First-principles data

vacant O site near the boundary between non-crystalline HfO₂ and non-crystalline Al₂O₃, 0.5 Å into the amorphous HfO2 from interface 2, at a site bonded to 1 Al + 3 Hf / HSE06 (remark: one site in one model; a metastable level; this method missed its lab check) / E(0/-1) − EV, with EV of amorphous Al₂O₃: 4.58 eV / separation between the amorphous Al₂O₃ conduction-band edge and the 0/-1 trap level, EC − Et: 0.86 eV
the gas-phase dissociation Zn(OtBu)⁻ → Zn + OtBu⁻ / ωB97M-V//ωB97X-D3(BJ) (remark: not checked against measurements) / dissociation energy at 0 K: 1.15 eV
reaction PHF₂(g) + e⁻ → PHF⁺(g) + F(g) + 2e⁻ / PBE0-D3(BJ)//ωB97X-D3(BJ) (remark: not checked against measurements) / thermodynamic threshold energy at 0 K: 14.55 eV
AlNi in Pm3̄m, no. 221, freestanding 1.27-nm-diameter nanowire oriented along the [111] direction, 54 atoms per repeat, as Al27Ni27, 300 K, current along the wire, by projection on atomic spheres / r2SCAN / G_undercoordinated/G_total (ballistic): 56.0 %
amorphous In-Ga-Zn-O (In:Ga:Zn = 1:4:1), H atom (neighbours Ga at 1.55 Å (which has 3 O), Zn at 1.71 Å (4 O); nearest O at 2.22 and 2.59 Å) at interstitial H (charge -1; as H on metal; nearest metals Ga at 1.5 Å, Zn at 1.7 Å, Ga at 2.9 Å, Ga at 3.3 Å and Ga at 3.4 Å) / HSE06 on r²SCAN geometries (remark: such values missed their lab check, which had only other elements; a learned potential made the glass; usually not the lowest form at this charge) / ²H quadrupole coupling constant C_Q: 0.100 MHz / η (EFG): 0.23
SiC on the Ru/Si-terminated CsCl-type RuSi(110) surface / r²SCAN+rVV10//rev-vdW-DF2 (remark: the same calculation in rev-vdW-DF2 missed its lab check) / formation energy referenced to gas-phase CH₄, SiH₄ and H₂: 2.21 eV
gaseous VO2, name: vanadium dioxide / B2GP-PLYP-D3(BJ)//ωB97X-D3(BJ) (remark: not checked against measurements; the double hybrid and the other functionals disagree) / vertical ionisation energy (VIE): 7.85 eV
adlayer of IrCp on Si-terminated IrSi(011) (axes b < a < c), 1.57 nm² cell / rev-vdW-DF2 (remark: not checked against measurements; a forced packing, past saturation) / E_form per adsorbate (mean, 5.1 nm⁻², reference states Ir(s), CH₄(g), H₂(g)): 6.08 eV
bare Ru(0001) vs. methylated amorphous SiO₂ standing in for SiOCH, σ(Si-CH₃) = 2.8 nm⁻², σ(OH) = 1.4 nm⁻², initial uptake of dicarbonyl(cyclopentadienyl)(ethyl)ruthenium after the inhibitor bis(dimethylamino)dimethylsilane (100 Pa; a full layer wherever it stays), precursor at 10 Pa / transition-state theory on r²SCAN+rVV10 (no better than guessing on published processes) (remark: this method missed its lab check on sticking probabilities; first steps on ideal surfaces, not a film's selectivity; one patch of a glass that a learned potential made; the slab may have a lower form; this approach missed its lab check on selectivity; uptake on Ru(0001) may be too high) / log10 of the Ru(0001)/SiOCH uptake rate ratio at 150 °C: 12.6 / log10 of the Ru(0001)/SiOCH uptake rate ratio at 250 °C: 9.0 / log10 of the Ru(0001)/SiOCH uptake rate ratio at 350 °C: 6.7
tetragonal TiSrO₃ in I4/mcm, no. 140, nearest-neighbor Hᵢ–Vac_{Sr} pair, charge 0, spin 1/2, about C1 symmetry, nucleus: O with 2 Ti at 1.88 to 1.98 Å and 3 Sr at 2.70 to 2.78 Å, 2.76 Å from the atom with the most spin / HSE06 (remark: this charge is never the stable one; some of the distortion may be the host's own; the sign means little, as η is near 1) / ¹⁷O CQ: -1.16 MHz / quadrupole asymmetry parameter: 0.90
C-type Y₂O₃, Vac_{O} defect, net spin 0 μB at charge 0 and 1 μB at charge -1 / HISS (remark: such barriers missed their lab check, and real ones can be far lower) / electron capture barrier Eb (classical, CCD, initial charge state q = 0): 0.07 eV / Marcus barrier for electron capture in charge state 0: 0.07 eV
reaction Mo(CH2CHCH2)Cp(CO)2* → Mo(CH2CHCH2)(CO)2* + (Cp)* on Mo(110) precovered with 4.6 H per nm², 1.75 nm² cell / rev-vdW-DF2 (remark: DFT didn't follow the whole path) / TS Mo···C distance (bond cleavage): 2.42 Å / magnitude of the imaginary frequency at the transition state in the rigid-slab approximation: 61 cm⁻¹ / net Bader charge of the adsorbate at the transition state: -3.06 e / ZPE(TS) − ZPE(reactant state): -0.11 eV
rutile SnO2 in P42/mnm, N on O's site, in its lowest form at each charge / DD-r²SCAN (remark: not checked against measurements) / Ω_rel at q = 0: 3.0 Å3
Ni(111) with adsorbed AlCl₃ and no other surface species or termination layer, coverage 1.20 per nm², intact / rev-vdW-DF2 (remark: at best metastable, as a reacted form is lower in r2SCAN+rVV10) / shortest Al(adsorbate)-Ni(surface) bond length: 2.35 Å
monoclinic HfO₂, nearest-neighbor Hᵢ–C_{O} pair, charge +3, at a 3-fold site of O, C1 symmetry, local vibrational mode: the 2nd highest of 5, a bend or wag of H across its bond to C / r2SCAN / harmonic vibrational frequency shift on substituting ¹³C for the defect's ¹²C: -1.7 cm⁻¹ / change in harmonic vibrational frequency on ¹⁸O labelling of one ¹⁶O lying 1.43 Å from the C of the defect: -2.7 cm⁻¹
near-interface O vacancy with 2 N substituted for 2 O beside it, for amorphous HfO₂ on amorphous In₂O₃, 0.6 Å into the amorphous In2O3 from interface 1 / TASK (remark: one site in one model; the glass itself may hold the carrier; includes a wider rearrangement of the stack; an unsure charge correction; the same calculation in HSE06 missed its lab check) / E(+2/0) − EV, with EV of amorphous In₂O₃: 1.92 eV
single gas-phase pair of neutral Li and Ir atoms, lowest electronic state found, relative to the separate atoms / scalar-relativistic MP2 (remark: not checked against measurements) / interatomic potential energy U(r) at r = 0.125 Å: 9560.6 eV / interatomic potential energy U(r) at r = 0.15 Å: 6792.6 eV / interatomic potential energy U(r) at r = 0.2 Å: 3744.2 eV / interatomic potential energy U(r) at r = 0.25 Å: 2278.8 eV / interatomic potential energy U(r) at r = 0.3 Å: 1491.7 eV / interatomic potential energy U(r) at r = 0.35 Å: 1019.3 eV
TaN in P6̄m2, no. 187, Bᵢ defect, most stable site, B taken from B2H6 with release of H2 / PBEsol on rescaled r²SCAN geometries (remark: not checked against measurements) / solution energy without ZPE correction: 5.12 eV / heat of solution with the ZPE correction calculated in r2SCAN: 4.81 eV
OH- and NH-terminated β-Si₃N₄(0001) (6.0 OH/nm², 6.0 NH/nm²), bis(acetylacetonato)dicarbonylruthenium adsorbed, 1.50 nm² cell / r²SCAN+rVV10 (remark: not checked against measurements; the slab has a lower form) / adsorption energy of the intact molecule, negative when bound: -0.91 eV
hydroxylated monoclinic ZrO2(-111), with 4.5 bridging OH per nm², carrying the product of Mo(CO)6 → Mo(CO)5* + CO, reaction Mo(CO)5* + H2 → Mo(CO)5(H2) (which leaves the surface), 1.33 nm² cell / r²SCAN+rVV10 (remark: not checked against measurements) / barrier height measured from the adsorbed state: 0.99 eV / energy of the transition state with respect to the separated reactants: 0.78 eV / reaction energy from the separated reactants to the adsorbed products: 0.44 eV / overall reaction energy, separated reactants to separated products: 1.17 eV / desorption energy of the gaseous by-product: 0.72 eV
amorphous SiO₂ (densified) containing one interstitial Cu atom, charge -1, Fermi level at mid-gap, mean over cells' lowest sites / r²SCAN+rVV10 on r²SCAN geometries (remark: not checked against measurements; the glass is a bond-switching model) / formation energy with μ_Cu = E(bulk Cu): 3.90 eV / solution energy relative to a free Cu atom: -0.23 eV
gaseous Pt(CH2CHCH2)2, 10 Pa in 100 Pa of N2 / unimolecular rate theory on CCSD(T)//PBE0-D3(BJ) (remark: the same calculation in ωB97M-V missed its lab check on main-group rates) / log10 of an upper bound on the total one-step unimolecular decomposition rate in s⁻¹ at 100 °C: -17.8 / log10 of an upper bound on the total one-step unimolecular decomposition rate in s⁻¹ at 200 °C: -9.8 / log10 of an upper bound on the total one-step unimolecular decomposition rate in s⁻¹ at 300 °C: -4.7 / log10 of an upper bound on the total one-step unimolecular decomposition rate in s⁻¹ at 400 °C: -1.0 / minimum possible temperature for the overall single-step unimolecular decomposition rate to reach 0.01 s⁻¹: 370 °C
gas-phase reaction MoCpH(CO)3 + NH3 → MoH(NH2)(CO)3 + CpH / transition-state theory on ωB97M-V//PBE0-D3(BJ) (remark: not checked against measurements; the saddle lies below the separated products; the barrier from the reactants' complex may be much higher) / log10(k_obs/s⁻¹) under pseudo-first-order conditions, 100 Pa co-reactant, 200 °C: -22.1 / log10(k_obs/s⁻¹) under pseudo-first-order conditions, 100 Pa co-reactant, 300 °C: -17.9 / log10(k_obs/s⁻¹) under pseudo-first-order conditions, 100 Pa co-reactant, 400 °C: -14.9
non-crystalline SiCN hydrogenated to 21 at.% H (cell formula Si₄₆N₃₂C₂₆H₂₈), one Kr atom, at one cell's bottleneck, in a ring of 9 Si, 4 C and 5 N atoms, centred 1.28 Å from the nearest atom of the undisturbed glass, closest contact Kr to H 2.17 Å / rev-vdW-DF2 on r²SCAN+rVV10 geometries (remark: not checked against measurements; the glass is a bond-switching model) / bottleneck energy of the easiest permeation path through the glass, relative to the permeant in vacuum: 3.56 eV / diffusion activation energy ED (maximum along the most favourable pathway through the glass, measured from the most stable site): 3.13 eV